Calculated properties

ceria (CeO2), point defect Mg(Ce) / DD-RSH-CAM (remark: r2SCAN misplaces the host's 4f levels) / donor level (+1/0) above E_v: 1.89 eV / donor level (+1/0) below E_c: 3.25 eV / transition level (0/-2) above E_v: 2.16 eV / transition level (0/-2) below E_c: 2.98 eV
amorphous Si3N4 with surface densities of 4.3 NH2 and 4.3 NH per nm², reaction Mo(CO)6 → Mo(CO)5* + CO at a full inhibitor layer of 1,2,4-triazole (bound by triazole + NH2* → C2H2N3* + NH3; 3.4 per nm²), 1.16 nm² periodic slab, gas held at 10 Pa / transition-state theory on optB88-vdW//r2SCAN+rVV10 (remark: not checked against measurements; its edge-sharing tetrahedra may be unusually reactive; one patch of a glass that a learned potential made; the slab has a lower form; with estimated vibrations) / log10 k_fwd (k_fwd in s⁻¹, adsorbed reactant) at 250 °C: -4.4
AlN(10-10), with one NH2 on each top Al and one H on each top N, reaction N-H* + AlMe2(OiPr) → N-AlMe(OiPr)* + CH4 (first ligand exchange), 0.93 nm² cell / r2SCAN+rVV10 (remark: other bonds change too) / QTAIM (Bader) charge of the reacting H atom at the transition state: 0.38 e / QTAIM (Bader) charge of the reacting Al atom at the transition state: 2.48 e / QTAIM (Bader) charge of the reacting C atom at the transition state: -0.59 e
the reaction Mo(N(CH3)2)3(NH2)* → Mo(N(CH3)2)3* + NH2* on Mo/N-terminated β-Mo2N(001) / rev-vdW-DF2 (remark: this method puts whole depositions too far uphill) / reaction energy with each species adsorbed separately: -0.35 eV
alpha-quartz silica in P3_221, nearest-neighbor Ge(Si)–C(Si) pair, charge -1, spin 1/2, about C1 symmetry, nucleus: O with 1 C at 1.32 Å and 1 Ge at 2.00 Å, 2.0 Å from the atom with the most spin / HSE06 (remark: this charge is never the stable one) / ¹⁷O principal hyperfine coupling constant (smallest in magnitude): -108 MHz / oxygen-17 hyperfine interaction tensor eigenvalue with the middle absolute value: -108 MHz / largest-magnitude principal value of the ¹⁷O hyperfine tensor: -205 MHz / core correction A_1c to the ¹⁷O Fermi-contact hyperfine coupling: 25.2 MHz
HCHO adsorbed on bare Rh(111), coverage 1.01 per nm², intact / vdW-DF2 (remark: the same calculation in r2SCAN+rVV10 missed its lab check) / adsorption energy (negative if bound): -0.58 eV
H2S precursor or reactant on a fluorinated α-Al2O3(0001) surface with 15.3 bridging fluorine atoms per nm², undissociated, 0.73 molecules/nm² / RPA@PBEsol//r2SCAN+rVV10 (remark: not checked against measurements) / adsorption energy (negative if bound): -0.10 eV
zincblende boron phosphide, point defect Sn(P), q = -1, n_def = 1 × 10²⁰ cm⁻³, no scattering by free carriers / HSE06 (partly with r2SCAN force constants) + T-matrix and Boltzmann transport (remark: the same calculation in r2SCAN missed its lab check on dopants that give free carriers) / κ_L reduction at room temperature: 70 % / additional thermal resistivity at room temperature: 4.3 m K/kW
gas-phase dissociative ionization e⁻ + BBr3(thf) → BBr3 + THF⁺ + 2 e⁻, thf: tetrahydrofuran / r2SCAN-D4//ωB97X-D3(BJ) (remark: not checked against measurements) / E_th (thermochemical, 0 K): 9.67 eV
two-atom system of uncharged S and Ti in free space, most stable electronic state found / scalar-relativistic r2SCAN / highest occupied molecular orbital energy at a separation of 1 Å: -3.28 eV / highest occupied molecular orbital energy at a separation of 1.1 Å: -2.95 eV / highest occupied molecular orbital energy at a separation of 1.2 Å: -3.05 eV / highest occupied molecular orbital energy at a separation of 1.3 Å: -3.36 eV / highest occupied molecular orbital energy at a separation of 1.4 Å: -3.32 eV / highest occupied molecular orbital energy at a separation of 1.5 Å: -3.42 eV
InGaZnO4 quenched into the amorphous state at 3 K ps⁻¹, Zn atom (bonded to 4 O; 3.78 Å from the defect) at an O vacancy holding one H (charge -1; as H on metal; the missing O was bonded to 2 In and 1 Ga; nearest metals Ga at 1.5 Å, In at 1.8 Å, In at 2.3 Å, Zn at 3.1 Å and Zn at 3.2 Å) / LAK on r2SCAN geometries (remark: such values missed their lab check; a learned potential made the glass; it may ionize in a larger cell; metals trap two of the electrons, and in HSE06 such forms are almost never as stable as charge +1) / nuclear quadrupole coupling constant C_Q of ⁶⁷Zn: -11.7 MHz
Ti-site-substituted SrTiO3 in the perovskite structure (1 Zr per 4 f.u.), (001)-oriented film under -1% biaxial strain, space group P1 / PBEsol (remark: not checked against measurements; for one orientation of the dopants; its symmetry isn't settled) / elastic strain energy relative to the stress-free state: 1.8 meV per formula unit / average in-plane stress (tensile positive): -0.9 GPa
reaction SiF2I2(a) → SiFI2(a) + F(a) on PtSi(011), Si termination, b < a < c axis convention / rev-vdW-DF2 (remark: a lower path, on which other bonds change too, may exist; further bonds break past the saddle) / length of the breaking Si-F bond in the transition state: 1.79 Å / imaginary frequency of the transition state (magnitude, rigid slab): 94 1/cm / q_Bader(ads) at the TS: -0.42 e / ΔZPE‡ (forward): -0.05 eV
process MoO2Cl2(AsH3)(g) + e⁻ → MoO2Cl(AsH3)(g) + Cl⁺(g) + 2e⁻ / ωB97M-V//ωB97X-D3(BJ) (remark: not checked against measurements) / E_th (thermochemical, 0 K): 16.24 eV
shorted FeCAP made of (111)-oriented Pca21 Hf0.5Zr0.5O2 and Ru(0001) electrodes, 6 cation planes thick, ordered alloy, at +1% biaxial strain, hcp Ru strained to fit the film, abrupt single-domain model, polarization counted from cubic fluorite / RPBE on r2SCAN+rVV10 geometries (remark: the same calculation in r2SCAN+rVV10 missed its lab check; includes any change in the interface's bonding) / change in electron barrier height on polarisation reversal (pointing away from the electrode minus towards it): -0.18 eV
bare p(2x2) Si(100) slab with buckled Si–Si dimers, band of the N-C stretch of CH2 bonded to C and N (mixed with the rock of CH3 bonded to C; the lower in wavenumber of 2 such; 2 modes per cell) at the reacting site after the step Hf(NEtMe)4 → Hf(NEtMe)3* + NEtMe*, lateral cell size 1.2 nm² / rev-vdW-DF2 (remark: not checked against measurements; the product may have lower forms) / IR band intensity per simulation cell (electric field along the surface normal): 5.3 km/mol
transition state for the gas-phase ligand-exchange reaction Nb(CH3O)5 + SiH2Cl2 → Nb(CH3O)4Cl + SiH2ClOCH3, singlet pathway, elementary step 2 of 2 / ωB97X-D3(BJ) / Nb-O bond length (bond that breaks during the reaction): 2.19 Å / Mayer bond order of the Nb–O bond broken in the reaction: 0.30 / Si-Cl bond length (bond that breaks during the reaction): 2.27 Å / Mayer bond order of the Si–Cl bond broken in the reaction: 0.72 / Nb-Cl bond distance (bond that forms during the reaction): 2.61 Å / Mayer bond order of the Nb–Cl bond formed in the reaction: 0.51
gas-phase dissociation SiH(OEt)3 → SiH(OEt)2 + OEt / ωB97M-V//ωB97X-D3(BJ) (remark: not checked against measurements; a structure keeps a stray imaginary mode) / bond dissociation energy at 0 K: 5.22 eV
In-Ga-Zn oxide (amorphous, 10:1:1 metal atomic ratio), In atom (with a share of the trapped electrons; neighbours O at 2.12, 2.16, 2.16 and 2.16 Å; nearest metal Ga at 2.81 Å; 5.45 Å from the defect) at interstitial H (charge -1; as a hydroxyl; nearest metals In at 2.6 Å, Ga at 2.7 Å, In at 2.7 Å, In at 2.7 Å and In at 2.8 Å) / r²SCAN (remark: such values missed their lab check, which had only other elements; a learned potential made the glass; it may ionize in a larger cell; metals trap two of the electrons, and in HSE06 such forms are almost never as stable as charge +1) / ¹¹⁵In NMR quadrupolar coupling parameter C_Q: -141 MHz / EFG asymmetry parameter η: 0.50
t-phase (P42/nmc) Hf0.5Zr0.5O2 with Al and Ga dopants on 6.25% and 6.25% of the cation sites and compensating vacancies on 3.12% of the O sublattice, stress-free, Hf14Zr14Al2Ga2O62 SQS supercell, one configuration / HSE06 on r2SCAN+rVV10 geometries (remark: the same calculation in r2SCAN+rVV10 missed its lab check; the polar phase is strongly distorted; the tetragonal cell is distorted, and is tetragonal only on average) / ΔE relative to the polar Pca2_1 phase: -33.6 meV per formula unit
Ga-Zn-O in the amorphous phase (Ga:Zn at. ratio 1:1), Zn atom (neighbours O at 1.92, 1.92 and 2.00 Å; nearest metal Ga at 2.68 Å; 1.82 Å from the defect) at an O vacancy (charge +1; the missing O was bonded to 1 Ga and 2 Zn; nearest metals Ga at 1.6 Å, Zn at 1.8 Å, Zn at 2.3 Å, Ga at 3.1 Å and Ga at 3.5 Å) / HSE06 on r2SCAN geometries (remark: not checked against measurements; a learned potential made the glass; the isotropic part lacks core polarization; this form is never the stable one in HSE06) / contact hyperfine coupling to the Zn-67 nucleus: 85.0 MHz / principal ⁶⁷Zn hyperfine coupling constant of smallest magnitude: 73.0 MHz / intermediate-magnitude principal value of the ⁶⁷Zn hyperfine tensor: 78.0 MHz / principal ⁶⁷Zn hyperfine coupling constant of largest magnitude: 103 MHz
interstitial O in the subsurface of Al/Rh-terminated RhAl(110), least strongly bound atom of the O adlayer (10.6 nm⁻², 8 per cell), lowest-energy site at a depth of 2.15 to 4.3 Å, other adatoms remaining on the surface / rev-vdW-DF2 (remark: the layer reconstructs the surface, and other reconstructions may be lower; a whole plane shifted sideways, so it may depend on the slab's size) / maximum host-atom displacement induced by all O atoms in the cell: 1.57 Å / total host strain energy E_strain from all O atoms in the cell: 8.02 eV
reaction AlH3(N(CH3)3)* → AlH3* + N(CH3)3* on Ir(111) precovered with 11.6 Al per nm², simulation cell of 1.03 nm² in the surface plane / r2SCAN+rVV10//rev-vdW-DF2 (remark: the same calculation in rev-vdW-DF2 missed its lab check on clean surfaces' barriers; the barrier may be too high, as the path starts above the reactants' lowest state; the saddle has no imaginary mode on a rigid slab; the search may have missed a lower arrangement of the layer; the clean surface's value is doubtful) / change in transition-state energy from the clean surface, with both energies relative to the gas: 1.90 eV
cyclo[C(CH2CH3)(O)CCHCHCH]_ad + O_ad → cyclo[C(CH2CH3)(O)CCCHCH]_ad + OH_ad on the (10-15) surface of Ru / harmonic transition-state theory on r2SCAN+rVV10//rev-vdW-DF2 (remark: the same calculation in rev-vdW-DF2 missed its lab check on barriers) / log₁₀(k_1/s⁻¹), forward step, per site with θ = 1 for each adsorbed reactant, T = 200 °C: -2.5 / log₁₀(k_1/s⁻¹), forward step, per site with θ = 1 for each adsorbed reactant, T = 300 °C: 0.3 / log₁₀(k_1/s⁻¹), forward step, per site with θ = 1 for each adsorbed reactant, T = 400 °C: 2.2 / 300 °C reverse rate constant per site at unit coverages, log10(k/s⁻¹): 1.0
zinc-blende GeSi in F-43m, Se on Ge's site, ordered model, charge +1, 1 unpaired electron, no free-carrier scattering, 1e20 defects/cm³ / HSE06 (partly with r2SCAN force constants) + T-matrix and Boltzmann transport (remark: the same calculation in r2SCAN missed its lab check on dopants that give free carriers; leaves out scattering by the defect's spin or reorientation; from a small supercell, whose images affect the defect strongly; the real, disordered material conducts heat much less well) / average phonon-defect relaxation rate 1/τ at 0.5 THz, mass mismatch only: 7.2e-05 ns⁻¹ / average phonon-defect relaxation rate 1/τ at 1 THz, mass mismatch only: 0.0013 ns⁻¹ / average phonon-defect relaxation rate 1/τ at 1.5 THz, mass mismatch only: 0.0077 ns⁻¹ / average phonon-defect relaxation rate 1/τ at 2 THz, mass mismatch only: 0.035 ns⁻¹ / average phonon-defect relaxation rate 1/τ at 3 THz, mass mismatch only: 0.58 ns⁻¹ / average phonon-defect relaxation rate 1/τ at 4 THz, mass mismatch only: 0.71 ns⁻¹
W in place of one Ti atom 1.8 Å below the Si-terminated C54-TiSi2(111) surface, axes a < b < c / RPBE on rescaled rev-vdW-DF2 geometries (remark: the same calculation in rev-vdW-DF2 missed its lab check on pure metals; the clean surface is partly reconstructed) / W-for-Ti substitution energy vs. solid tungsten and titanium: 1.16 eV / ΔE_seg (this site minus the equivalent site at 4.7 Å depth): 0.43 eV
aqueous [WCl5(H2O)] complex, octahedral, S = 1/2 / ωB97M-V/SMD//B3LYP-D4 with no outer waters / intrinsic atomic orbital (IAO) charge of the W atom: 1.41 e / mean q_IAO per Cl ligand: -0.34 e / IAO-derived charge of the aquo ligand: 0.26 e / highest IAO charge on any H atom: 0.463 e / atomic spin population of tungsten: 0.88
In-Ga-Zn oxide (amorphous, 3:1:1 metal atomic ratio), nearest metal to an H on metal at interstitial H (charge -1) / LAK on r2SCAN geometries (remark: such values missed their lab check; a learned potential made the glass; some sites include a lasting rearrangement of the glass; most sites probably have a lower form) / zinc-67 quadrupolar coupling magnitude C_Q averaged across 4 sites where the atom is zinc: 16.7 MHz / minimum absolute nuclear quadrupole coupling constant C_Q of zinc-67 among 4 sites where that atom is zinc: 12.8 MHz / largest absolute ⁶⁷Zn quadrupole coupling constant C_Q among 4 sites occupied by Zn: 20.9 MHz / ⁶⁷Zn NQCC (C_Q) magnitude scatter (1σ, N = 4 Zn sites): 4.1 MHz
substitutional Ga impurity at a lattice site 5.2 Å beneath the (111) surface of Mo / rev-vdW-DF2 / Ga height above the topmost atoms of the clean surface: -5.14 Å / Ga offset from the lattice site: 0.06 Å / d_min(Ga–Mo): 2.70 Å / QTAIM charge of Ga: -0.20 e / maximum relaxation distance of any host atom: 0.04 Å
tetragonal P4mm PbTiO3(001) ferroelectric capacitor with Pt(001) electrodes under short-circuit boundary conditions, 17 cation planes thick, ending in TiO2, fcc Pt strained to fit the film, abrupt single-domain model, with Nb in place of all the outermost cations at its top interface, polarized toward the top interface, planes counted from the interface that the polarization points away from / r2SCAN+rVV10 (remark: not checked against measurements) / mean net Bader charge on the cations of cation layer 13: 2.29 e / mean net Bader charge on the cations of cation layer 14: 1.43 e / mean net Bader charge on the cations of cation layer 15: 2.28 e / mean net Bader charge on the cations of cation layer 16: 1.46 e / mean net Bader charge on the cations of cation layer 17: 2.39 e
gas-phase reaction Co(MeCp)(C2H4)2 → Co(MeCp)(C2H4) + C2H4 / a collision-limit estimate on ωB97M-V//PBE0-D3(BJ) (remark: not checked against measurements; unsure, as CCSD(T) disagrees; at the collision or kT/h limit) / log10 of an upper bound on the high-pressure rate constant in s⁻¹ at 200 °C: 13.0 / log10 of an upper bound on the high-pressure rate constant in s⁻¹ at 300 °C: 13.1 / log10 of an upper bound on the high-pressure rate constant in s⁻¹ at 400 °C: 13.1
tetragonal P42/nmc ZrO2 with Si and Ti substituting 6.25% and 6.25% of the cations, respectively, stress-free, Zr28Si2Ti2O64 SQS supercell, one configuration / LDA (remark: not checked against measurements) / shortest axis of the pseudocubic unit cell: 4.992 Å / intermediate edge length of the pseudocubic cell: 5.008 Å / max(a_pc, b_pc, c_pc): 5.133 Å